When TiNbGe (I4/mmm) (on the lattice of TiVGe) is calculated with r2SCAN, the mean distance to the closest neighbouring atom is 2.507 Å and the ⟨d⟩ from the Nb site to its 8 NNs is 2.620 Å.

When Cd4SSeTe2 (P-42m) (+4.5% shear strain between [001] and [100]) is calculated with PBEsol, the lowest ω<sub>opt</sub>(Γ) (< 0 if imaginary) is 37.78 cm-1.

When InSbO<sub>3</sub> (R3m) (at 1.5 GPa) is calculated with MACE-MPA-0 (machine-learned potential), the atomic volume is 16.2 Å3/atom.

When Zr4ZnInN2 (P-6m2) is calculated with PBEsol, the elastic constant C<sub>33</sub> is 223.7 GPa, the elastic constant C<sub>44</sub> is 91.86 GPa, the ν<sub>H</sub> is 0.250, the longitudinal sound speed in the polycrystalline material is 5.923 km/s, the v<sub>t</sub> (polycrystal) is 3.420 km/s and the Θ<sub>D</sub> (elastic) is 444.3 K.